Calculated properties

Compound, Symmetry, Case, Functional, Remark, Result
gas-phase dissociative ionization e⁻ + SnMe2(tBu) → SnMe2 + tBu⁺ + 2 e⁻, -, -, PBE0-D3(BJ)//ωB97X-D3(BJ), not checked against measurements, thermochemical onset at 0 K 7.97 eV
the reaction SiCl3CH3* → SiCl2CH3* + Cl* on W(110), -, -, r2SCAN+rVV10//rev-vdW-DF2, the same calculation in rev-vdW-DF2 missed its lab check, activation energy from the adsorbed reactant 0.16 eV; ETS − E(gas-phase reactant) -0.62 eV
β-Si3N4(0001) surface with 6.0 NH2 groups and 6.0 NH groups per nm², -, "etch step (*N)2(*NH)SiH + H2O(g) → (*N)2SiH(OH)···*NH2 (H2O adding across the Si-N back bond (to *NH)), simulation box with 1.50 nm² in-plane area", r2SCAN+rVV10, -, outward supercell dipole with surface-bound products minus that of the starting surface -0.02 e Å
pristine am-InGaZnO4 surface, -, "surface Zn atom (bonded to 3 O, and to 2 F of the adsorbate; 3.1 Å below the adsorbate-free surface's top heavy atom) beside reacted F2 (split into F (on Ga and Zn) and F (on Zn)), surface concentration Γ = 0.86 nm⁻²", PBEsol ΔSCF on r2SCAN+rVV10 geometries, "its lab check passed, but had no case like this; one small patch, and a learned potential made the glass; its calibration, in a metal, may not carry over; other products may be lower", Zn 2p3/2 core-electron binding energy (CEBE) from the adsorbate-free substrate's vacuum level on a scale anchored to one measured line 1027.40 eV
tetragonal germania, -, "N_O center, zero net charge, N↑ − N↓ = 1", r2SCAN, -, on-site spring constant k_min of nitrogen in the most compliant direction 9.6 eV/Å²; on-site force constant of N along the intermediate principal axis 22.8 eV/Å²; largest eigenvalue of the on-site force-constant matrix of N 33.6 eV/Å²
gas-phase dissociation TiF4(NCMe) → TiF4 + MeCN, -, NCMe: acetonitrile, ωB97M-V//ωB97X-D3(BJ), not checked against measurements, energy required to break the bond at T = 0 K 0.52 eV
"thermal ALD of MoSi2 on Si-terminated tetragonal MoSi2(112) from Mo((CH3)3CN)2(N(CH3)2)2, then SiCl4, then H2", -, "doses: 10 Pa for 2 s then 100 Pa for 10 s then 100 Pa for 10 s, with 5 s purges", a mean-field microkinetic model on r2SCAN+rVV10//rev-vdW-DF2 (worse than guessing on published processes), "this model missed its lab check; growth from the precursor alone may be false; the model has no sink for the precursor's carbon, so any that stays limits growth; saturation is unsure, as dense layers rebuild the surface; no growth of MoSi2, with solid Si3N4 favoured; that may be false, as this functional puts deposition too far uphill; not yet steady", net growth per cycle of molybdenum at a deposition temperature of 200 °C 0.011 atoms/nm²; net growth per cycle of silicon at a deposition temperature of 200 °C 0.00 atoms/nm²; net growth per cycle of molybdenum at a deposition temperature of 400 °C 0.082 atoms/nm²; net growth per cycle of silicon at a deposition temperature of 400 °C 0.0066 atoms/nm²
BBr3 + HCOOH → BBr2OCHO + HBr (gas-phase protonolysis), -, -, transition-state theory with Eckart tunneling on r2SCAN-D4//ωB97X-D3(BJ), "the same calculation in ωB97M-V missed its lab check on rates; overstated, as the saddle lies below the reactants", log₁₀ of the rate coefficient in cm³ molecule⁻¹ s⁻¹ at 100 °C in the high-pressure limit -11.7; log₁₀ of the rate coefficient in cm³ molecule⁻¹ s⁻¹ at 200 °C in the high-pressure limit -12.2; log₁₀ of the rate coefficient in cm³ molecule⁻¹ s⁻¹ at 300 °C in the high-pressure limit -12.6; log₁₀ of the rate coefficient in cm³ molecule⁻¹ s⁻¹ at 400 °C in the high-pressure limit -12.8
"4H-SiC(0001), with one H on each top Si atom, after adsorbing 12.2 H per nm²", -, "periodic surface cell, 0.98 nm² in area", r2SCAN+rVV10, "a rebuilt layer, which a real surface needn't reach; on the hexagonally stacked one of this polytype's two terraces", "pre-modification mean Bader charge of surface C that becomes bonded to 1 added H -2.89 e; mean net atomic charge (Bader) after modification, surface C with 1 added H neighbors -2.18 e; dbb(C–Si), mean over intact back bonds, before modification, surface C bonded to 1 added H 1.884 Å; post-modification average C–Si back-bond distance (unbroken bonds) at surface C sites with 1 added H 1.874 Å"
Ir (iridium), No. 225, "iridium interstitial at the 60-degree dislocation with a 1/2⟨110⟩ Burgers vector, dislocation with b = 1/2⟨110⟩ lying along ⟨110⟩ in the (111) slip plane, defect–image distance 8.1 Å along the line", RPBE on PBEsol geometries, the same calculation in r2SCAN missed its lab check in other metals; may not be converged with the cell's size, binding energy to the dislocation (positive = attractive) 6.98 eV
gaseous Ir(MeCp)(C4H6), -, name: (butadiene)(methylcyclopentadienyl)iridium, ωB97X-D3(BJ), -, charge on the Ir atom from Hirshfeld population analysis (HPA) 0.15 e; sum of Hirshfeld atomic charges over the MeCp ligand 0.00 e; Hirshfeld charge on the butadiene ligand -0.16 e
transition state of the gas-phase reaction Hf(CH3O)3Cp + SiH3OH → Hf(OSiH3)(CH3O)2Cp + CH3OH, -, "singlet path; second reactant: a molecular model of a lone silanol, in its smallest model; surface modeled: silica", ωB97X-D3(BJ), -, imaginary-mode wavenumber (magnitude) 733 1/cm; net Hirshfeld charge on the first reactant moiety 0.11 e
an isolated pair of neutral B and La atoms, -, "lowest electronic state found, spin-unrestricted", scalar-relativistic ωB97M-V, unlike r2SCAN's, twice the total spin projection (2S_z) at 0.15 Å 0.00; twice the total spin projection (2S_z) at 2 Å 0.00
gaseous Ru(thd)3, -, "thd: 2,2,6,6-tetramethyl-3,5-heptanedionato", PBE0-D3(BJ), -, "shortest Ru-O bond length (center to ligand) 1.986 Å; d_max(Ru-O), center to ligand 2.009 Å; central Ru atomic charge from intrinsic atomic orbitals 1.27 e; q(Ru) of the central atom from Bader analysis 1.72 e"
gas-phase ion-pair formation e⁻ + GeMe3(NMe2) → GeMe2(NMe2)⁺ + CH3⁻ + e⁻, -, -, ωB97M-V//ωB97X-D3(BJ), not checked against measurements, thermochemical onset at 0 K 8.93 eV
Si, Fd-3m, "interstitial Si at the 90° Shockley partial, Burgers vector 1/6⟨112⟩, line along ⟨110⟩, glide plane (111), core structure: glide set, with the double-period reconstruction, one defect per 15.4 Å of line", HSE06 on r2SCAN geometries, the same calculation in r2SCAN missed its lab check, binding energy to the dislocation (positive = attractive) at a Fermi level 0.09 eV above the VBM 1.47 eV; binding energy to the dislocation (positive = attractive) at a Fermi level 0.97 eV above the VBM 2.47 eV